First-principles data

DFT-PBE run on Ti2NbMoN4 (space group #156), +0.5% uniaxial strain along [1-100] finished: unit cell dimension a = 2.908 angstrom, unit-cell parameter c = 11.18 angstrom, ρ_calc = 6.937 g/cm3, mean NN distance = 2.153 angstrom, minimum first-shell coordination distance d_min of Mo = 2.150 angstrom, longest Mo bond length in the first coordination shell = 2.166 angstrom